DFT results

When fcc Cu Σ5 (310)[001] symmetric tilt grain boundary with S segregant (solute coverage 1.24 atoms/nm²) is calculated with r²SCAN (remark: this method missed its lab check), the strongest-binding-site segregation energy, relative to the most stable site in bulk Cu (negative if bound) is -1.03 eV.